DFT results

At the HSE06 on r2SCAN geometries level, an O atom (neighbours Ga at 1.82 Å (which has 4 O), Zn at 1.92 Å (4 O), Zn at 2.01 Å (4 O); 3.04 Å from the defect) at an O vacancy holding two H (charge 0; as two H on metals; the missing O was bonded to 1 Ga and 3 Zn; nearest metals Zn at 1.7 Å, Zn at 1.9 Å, Zn at 2.5 Å, Ga at 3.1 Å and In at 3.4 Å) in amorphous InGaZnO4 (remark: such values missed their lab check; a learned potential made the glass) shows a ¹⁷O C_Q of 4.97 MHz and a η (EFG) of 0.83.
At the HSE06 (partly with r2SCAN force constants) + T-matrix level, a substitutional tantalum impurity at the silicon site in β-Si3N4 (net charge +1 e) (remark: not checked against measurements; the defect's scattering is probably a little low; a weak resonance can come from the cell's size; this method makes the pure crystal's conductivity far too high) shows a resonance frequency for phonon scattering of 2.7 THz.
According to ωB97X-D3(BJ), gaseous TeH(NEtMe)⁺ (doublet, cation of: (ethylmethylamido)hydridotellurium) (remark: the ion is at best metastable) has a ZPE of 3.214 eV.
According to r2SCAN+rVV10, the reaction SiCl2(g) + H* → SiHCl2* (insertion in a surface bond) at a surface Si atom on hydrogen-passivated silicon (001) 2×1 surface with one buried Ge atom just under the reaction site (slab model with a 2.36 nm² lateral cell) has a new Si-Si bond length in the product of 2.33 Å and a Si-H bond length of the newly formed bond in the product of 1.48 Å.
At the RPBE on r2SCAN geometries level, glide on (10-11) with slip vector 1/3[-12-10] in Ru in P6_3/mmc (remark: not checked against measurements) shows a γus (normal relaxation only) of 1558 mJ/m².
At the LAK level, BaIr2B2 in I4/mmm (DFT-r2SCAN optimised crystal structure) shows an average Fermi velocity of 5.83 ×10⁵ m/s.
At the PBE0-D3(BJ)//ωB97X-D3(BJ) level, Br⁻ production by DEA to gas-phase MoBr(CO)3 with Mo(CO)3 as the neutral fragment (remark: not checked against measurements) shows a minimum energy thermochemically required for the reaction at 0 K of -0.21 eV.
According to RPBE//rev-vdW-DF2, adsorbed SiHCl2 on silicon-terminated MoSi2(10-11) (hexagonal polymorph) (remark: the same calculation in rev-vdW-DF2 missed its lab check; some starts fell apart, so it may be short-lived) has a ΔEf (vs. HCl(g), SiH4(g), H2(g)) of -1.31 eV.
At the DFT-r2SCAN level, a substitutional carbon impurity at the titanium site in macedonite (PbTiO3) shows a Bader charge on C for defect charge state q = +2 of 2.30 e and a Bader charge on C for defect charge state q = 0 of 2.31 e.
At the transition-state theory with Eckart tunneling on PW6B95-D3(BJ)//ωB97X-D3(BJ) level, the exchange reaction SiCl(CH3)3(g) + Zn(C2H5)2(g) → Si(CH2CH3)(CH3)3(g) + Zn(C2H5)Cl(g) (remark: not checked against measurements) shows a log₁₀ of the second-order rate constant (cm³ molecule⁻¹ s⁻¹) in the infinite-pressure limit at 100 °C of -33.2, a log₁₀ of the second-order rate constant (cm³ molecule⁻¹ s⁻¹) in the infinite-pressure limit at 200 °C of -29.6, a log₁₀ of the second-order rate constant (cm³ molecule⁻¹ s⁻¹) in the infinite-pressure limit at 300 °C of -27.2 and a log₁₀ of the second-order rate constant (cm³ molecule⁻¹ s⁻¹) in the infinite-pressure limit at 400 °C of -25.5.
At the DD-PBE0 on HSE06 geometries level, interstitial Co in monoclinic HfO2 in P21/c (charge +3, spin 1, about Ci symmetry, nucleus: Hf with 7 O at 2.01 to 2.30 Å, 4.72 Å from the atom with the most spin, mean of 2 alike) (remark: hardly checked against measurements for such a metal; the isotropic part lacks core polarization) shows a Hf-177 isotropic HFCC of 0.99 MHz and an axial part (A∥ − A_iso)/2 of the ¹⁷⁷Hf hyperfine tensor of 0.35 MHz.
At the DD-RSH-CAM level, a substitutional copper impurity at the boron site in cubic BN shows a distance between Cu and its nearest neighbor N in the +1 charge state of 1.78 Å, a magnitude of the Cu displacement from its lattice site for defect charge +1 of 0.02 Å, a distance between Cu and its nearest neighbor N in the 0 charge state of 1.77 Å, a magnitude of the Cu displacement from its lattice site for defect charge 0 of 0.08 Å, a distance between Cu and its nearest neighbor N in the -1 charge state of 1.80 Å and a magnitude of the Cu displacement from its lattice site for defect charge -1 of 0.01 Å.
According to r2SCAN+rVV10, GaN, layered hexagonal, buckling suppressed by constraint, Gd dopant on 8.33% of cation sites (epitaxially strained to the (0001) plane of the wurtzite phase at -2% biaxial strain, single Ga44Gd4N48 SQS) (remark: not checked against measurements) has a total energy difference with respect to the wurtzite-phase film of 593.9 meV per formula unit.
According to rev-vdW-DF2//r2SCAN+rVV10, the reaction As2(g) → As2* (adsorption of a growth species) on hydrogen-covered GaP(001)-(2×2) surface (one H on each dimer, 1.18 nm² cell) (remark: not checked against measurements) has an adsorption energy (negative if bound) of -0.57 eV.
At the RPBE-D3//r2SCAN+rVV10 level, AlEt3 adsorbed on dried amorphous SiO2, with strained, exposed Si and 1.4 free OH per nm² (adsorbed without dissociation, 0.69/nm²) (remark: the same calculation in r2SCAN+rVV10 missed its lab check; one small patch, and a learned potential made the glass; counts from the monomer, though the vapour can be largely dimers; the surface is metastable, as it has a lower form; at best metastable, as a reacted form is lower in r2SCAN+rVV10) shows an E_slab+ads − E_slab − E_ads,free of -1.02 eV.
At the r2SCAN+rVV10 level, a Cl atom (in C3H7ClSi; bonded to Si, and to Co of the surface) of reacted Si(nPr)Cl3 (split into C3H7ClSi (on Co) and 2 × Cl (on Co)) on clean (0001) surface of cobalt (adsorbed at a surface density of 1.19 × 10¹⁴ per cm²) (remark: other products may be lower) shows a d(Cl–Si) of 2.18 Å, a r(Cl_ads–Co_surf) of 2.62 Å and a z − z(top heavy atom of the adsorbate-free surface) of 2.7 Å.
According to HSE06 ΔSCF on r2SCAN+rVV10 geometries, a surface Al atom (bonded to 3 O, and to N of the adsorbate; 0.4 Å above the adsorbate-free surface's top heavy atom) beside intact adsorbed benzotriazole on clean α-Al2O3(0001) (adsorbed at a surface density of 0.73 × 10¹⁴ per cm²) (remark: its lab check passed, but had no case like this; its calibration, in a metal, may not carry over) has an Al 2p3/2 binding energy (referenced to the vacuum level of the adsorbate-free surface, calibrated to one measured line) of 78.24 eV.
According to RPBE ΔSCF on r2SCAN+rVV10 geometries, a Cl atom (bonded to Si, and to Ir of the surface; Cl-Si 2.43 Å, Cl-surface Ir 2.42 Å; one of 2 alike) of intact adsorbed SiHCl3 on clean (111) surface of iridium (adsorbed at a surface density of 0.98 × 10¹⁴ per cm²) (remark: not checked against measurements; partly dissociated, with a bond stretched by over 18%; at best metastable, as a reacted form is lower) has a ΔBE(Cl 2p3/2) vs. Cl bonded to Si in SiHCl3(g) (adsorbate-free surface work function Φ added) of -3.00 eV.
At the r2SCAN+rVV10//rev-vdW-DF2 level, the dissociation of adsorbed Si3H8 into adsorbed SiH3SiH2SiH2 and adsorbed H on the Ru/Si-terminated (110) surface of CsCl-type RuSi (remark: the same calculation in rev-vdW-DF2 missed its lab check; an adsorbate has partly split; the surface itself rearranges; it probably has a faster way to split) shows an activation barrier relative to the adsorbed reactant of 0.78 eV.
According to harmonic transition-state theory on r2SCAN+rVV10//rev-vdW-DF2, the reaction Al(C2H5)2(EtCp)* → Al(C2H5)(EtCp)* + C2H5* on Al/Ni-terminated NiAl(110) (remark: the same calculation in rev-vdW-DF2 missed its lab check on barriers; the path may not begin at the reactant's pose) has a common logarithm of the rate constant of the back reaction in s⁻¹ per site, at 300 °C and unit coverages of 9.9 and a log10 of the reactive sticking probability at 300 °C of 0.0.
At the ωB97M-V//ωB97X-D3(BJ) level, the gas-phase dissociative ionization e⁻ + SiH3(nBu) → SiH3⁺ + nBu + 2 e⁻ (remark: not checked against measurements) shows a minimum energy thermochemically required for the reaction at 0 K of 11.63 eV.
At the DFT-r2SCAN level, Ge-doped polar orthorhombic Hf0.5Zr0.5O2 (Pca2₁) with Ge on 9.38% of cation sites (zero external stress, single Zr15Hf14Ge3O64 SQS cell, concerted ferroelectric switching via tetragonal geometry) (remark: the same calculation in r2SCAN+rVV10 missed its lab check; real films switch at far lower fields) shows an intrinsic Ec from the steepest slope of the path (forward) of 9.6 MV/cm and an intrinsic coercive field from the maximum slope of the switching path, backward of 6.7 MV/cm.
At the r2SCAN + T-matrix and Boltzmann transport level, a substitutional lanthanum impurity at the aluminum site in wurtzite AlN in P6_3mc (uncharged defects, concentration 1×10^20 cm^-3) (remark: this method missed its lab check) shows a mean phonon-defect scattering rate τ⁻¹ at a frequency of 2 THz of 18 ns⁻¹, a mean phonon-defect scattering rate τ⁻¹ at a frequency of 3 THz of 730 ns⁻¹, a mean phonon-defect scattering rate τ⁻¹ at a frequency of 4 THz of 110 ns⁻¹, a mean phonon-defect scattering rate τ⁻¹ at a frequency of 6 THz of 87 ns⁻¹, a mean phonon-defect scattering rate τ⁻¹ at a frequency of 8 THz of 120 ns⁻¹ and a mean phonon-defect scattering rate τ⁻¹ at a frequency of 12 THz of 110 ns⁻¹.
According to HSE06 on r2SCAN geometries, an O atom (of a hydroxyl; neighbours In at 2.08 Å (which has 5 O), In at 2.20 Å (6 O), In at 2.58 Å (7 O); H at 0.990 Å; 0.99 Å from the defect) at interstitial H (charge -1; as a hydroxyl; nearest metals In at 2.6 Å, In at 2.7 Å, In at 2.7 Å, In at 2.8 Å and In at 2.9 Å) in non-crystalline In–Ga–Zn oxide with [In]:[Ga]:[Zn] = 10:1:1 (remark: such values missed their lab check; a learned potential made the glass; it may ionize in a larger cell; metals trap two of the electrons, and in HSE06 such forms are almost never as stable as charge +1) has a ¹⁷O C_Q of -4.97 MHz and a η (EFG) of 0.72.
According to DFT-r2SCAN, an In atom (neighbours O at 2.13, 2.22, 2.25, 2.26 and 2.31 Å; H at 1.89 Å; nearest metal Zn at 3.15 Å; 1.89 Å from the defect) at interstitial H (charge -1; as H on metal; nearest metals In at 1.9 Å, In at 2.0 Å, In at 2.2 Å, Zn at 2.9 Å and In at 3.5 Å) in amorphous In-Ga-Zn oxide (In:Ga:Zn = 5:1:6) (remark: not checked against measurements; a learned potential made the glass; usually not the lowest form at this charge; includes a lasting rearrangement of the glass; without the cell's charged background, about 0.2 eV higher per unit of positive charge; with the core hole its sign may differ) has an initial-state In 1s core-level shift (CLS) from the mean In binding energy in the defect-free film of 0.33 eV and an initial-state ΔBE(In 1s) vs. the same atom without the defect of 0.38 eV.
According to DFT-HSE06, a Y atom (bonded to 7 O at 2.25 to 2.64 Å; 2.8 Å into the amorphous Y2O3 from the interface) in a stack of amorphous Y2O3 film on amorphous SiO2 (remark: one small model of the interface) has an Y IAO charge (ground state) of 1.25 e.
According to r2SCAN+rVV10//rev-vdW-DF2, SiHBr* dissociation into SiBr* and H* on the Si-terminated C49-TiSi2(021) surface (a < c < b) (remark: not checked against measurements) has a surface reaction energy ΔE, each adsorbate in its own cell of -0.50 eV.
At the r2SCAN ΔSCF on r2SCAN+rVV10 geometries level, a surface Ru atom (bonded to H, 6 Al and 4 Ru, and to Si of the adsorbate; 0.1 Å above the adsorbate-free surface's top heavy atom) beside reacted SiH2 (split into SiH (on Ru) and H (on Ru)) on clean RuAl(110) slab (adsorbed at a surface density of 1.00 × 10¹⁴ per cm²) (remark: its lab check passed, but had no case like this; other products may be lower) shows a binding energy offset of the ruthenium 3d5/2 photoemission peak from the substrate's own peak of 0.39 eV, a Ru 3d5/2 core-level shift excluding final-state screening, relative to the same line of the substrate of 0.32 eV and a final-state (screening) contribution to the Ru 3d5/2 binding energy shift from the substrate line of 0.07 eV.
According to DFT-PBEsol, C at the Σ5 (001) twist grain boundary in bcc Mo (1.01 solute atoms per nm²) (remark: the same calculation in r2SCAN missed its lab check) has a segregation energy at the most favorable segregation site, referenced to the lowest-energy bulk Mo site (negative means segregation is favorable) of -2.89 eV.
At the DFT-r2SCAN level, W on Ga's site with added H near the interface of amorphous HfO2 on amorphous InGa3Zn2O8 (4.0 Å into the amorphous InGa3Zn2O8 from interface 1) (remark: one site in one model; this method missed its lab check) shows an O-H bond length, charge state +4 of 0.988 Å, a harmonic O-H stretch wavenumber, charge state +4 of 3271 cm⁻¹, an anharmonic O–H stretching frequency, charge state +4 of 2950 cm⁻¹, a harmonic O–²H stretching frequency, charge state +4 of 2382 cm⁻¹ and an O-D local vibrational mode (LVM) frequency with anharmonic correction, charge state +4 of 2213 cm⁻¹.
At the HISS level, a Ge dangling bond (backed by two Ge and one O) with added OH near the interface of Al2O3 on Ge(001) (d = 0.8 Å into Ge, interface 1: upper Ge(001)/Al2O3) (remark: one site in one model; the site was built around H, so may be tight; a lower structure may be missing; the passivant also bonds to other atoms; not checked against measurements) shows an E_bind (>0 = bound) relative to free OH•, charge 0 before and after of 4.25 eV, a binding energy (positive if bound) relative to a free OH radical (Fermi level at the VBM of Ge) of 4.25 eV, a binding energy (positive if bound) relative to a free OH radical (Fermi level at mid-gap of Ge) of 4.09 eV and a binding energy (positive if bound) relative to a free OH radical (Fermi level at the CBM of Ge) of 3.62 eV.
According to rev-vdW-DF2, Al(iPr-amd)(CH3)2 adsorbed on Cu(111) (iPr-amd: N,N'-diisopropylacetamidinate) has a longest Al–C bond in the adsorbed species of 2.37 Å, a largest C-C bond length inside the adsorbate of 1.53 Å, an intra-adsorbate Al–N bond length of 1.94 Å and a longest C–N bond in the adsorbed species of 1.45 Å.